Calculated properties

* Cs2Na2Tl2BiSb [Pm]: PBEsol+D3(BJ) (remark: doubtful: it includes the strain energy of another functional's geometry) energy of mixing from CsNaTlBi and CsNaTlSb in the R3m structure 0.939 meV/atom